First-principles data

Within DFT (PBE), PtPdAu2 (P2/m) is found to have a min. Pt–1NN distance of 2.860 Å and a longest center-to-vertex distance in the Pt coordination polyhedron of 2.866 Å. Within DFT (PBE), monoclinic PdPtGeSi (#6) is found to have a min. Pt–1NN distance of 2.429 Å and a longest center-to-vertex distance in the Pt coordination polyhedron of 3.141 Å. monoclinic PtPd$_2$NiGe$_4$ (#6) was studied in DFT (PBE), where its min. Pt–1NN distance equals 2.489 Å and its longest center-to-vertex distance in the Pt coordination polyhedron equals 3.002 Å. Within DFT-LDA, monoclinic Pt$_2$NiCd (#12) is found to have a min. Pt–1NN distance of 2.630 Å and a longest center-to-vertex distance in the Pt coordination polyhedron of 2.812 Å. Within DFT (PBE), PtAgCu3 (Cm) is found to have a min. Pt–1NN distance of 2.577 Å and a longest center-to-vertex distance in the Pt coordination polyhedron of 2.869 Å. monoclinic VPt$_2$Se$_6$ (#12) was studied in PBE+D3(BJ), where its min. Pt–1NN distance equals 2.510 Å and its longest center-to-vertex distance in the Pt coordination polyhedron equals 2.551 Å.